Simulation summary

crystal; theory; electrons per atom (filled shells, La 5d); band centre from the Fermi level (filled shells, La 5d) [eV]; electrons per atom (filled shells, La 4f); band centre from the Fermi level (filled shells, La 4f) [eV]; electrons per atom (filled shells, Cd 4d); band centre from the Fermi level (filled shells, Cd 4d) [eV]
B2 LaCd; r2SCAN; 2.6; -1.38; 0.1; -0.87; 9.9; -8.90